Compound, Space group, Functional, Result
BiAuOSe, P21, r2SCAN meta-GGA, elastic constant (C11) 45.5 GPa; elastic constant (C12) 14.8 GPa; elastic constant (C13) 0.1 GPa; elastic constant (C22) 63.6 GPa; elastic constant (C23) 8.7 GPa; elastic constant (C33) 59.3 GPa
C11H9CuN2O6P, P-1, r²SCAN+rVV10, elastic constant (C45) -1.3 GPa; elastic constant (C46) -0.4 GPa; elastic constant (C56) 2.8 GPa
BaAg5Al7, Imm2, r2SCAN meta-GGA, elastic constant (C11) 157 GPa; elastic constant (C12) 54.6 GPa; elastic constant (C13) 48.2 GPa; elastic constant (C22) 153 GPa; elastic constant (C23) 22.6 GPa; elastic constant (C33) 153 GPa
TiF4, P21/c, r²SCAN+rVV10, elastic constant (C11) 35.6 GPa; elastic constant (C12) 15.5 GPa; elastic constant (C13) 11.2 GPa; elastic constant (C22) 77.4 GPa; elastic constant (C23) 22.9 GPa; elastic constant (C33) 73.7 GPa
CrB-type SrGe, Cmcm, r2SCAN meta-GGA, elastic constant (C11) 88.9 GPa; elastic constant (C12) 24.3 GPa; elastic constant (C13) 24.5 GPa; elastic constant (C22) 74.1 GPa; elastic constant (C23) 19.9 GPa; elastic constant (C33) 81.3 GPa
FeV3(PO4)6, R3, r²SCAN+U, elastic constant (C11) 135 GPa; elastic constant (C12) 12.2 GPa; elastic constant (C13) 45.0 GPa; elastic constant (C33) 89.6 GPa; elastic constant (C44) 43.7 GPa; elastic constant (C14) -6.2 GPa
MgRuIrSn, F-43m, r2SCAN meta-GGA, elastic constant (C11) 309 GPa; elastic constant (C12) 128 GPa; elastic constant (C44) 116 GPa
AgInTeSe, I212121, r²SCAN+rVV10, elastic constant (C11) 56.7 GPa; elastic constant (C12) 43.1 GPa; elastic constant (C13) 42.1 GPa; elastic constant (C22) 61.0 GPa; elastic constant (C23) 44.1 GPa; elastic constant (C33) 56.9 GPa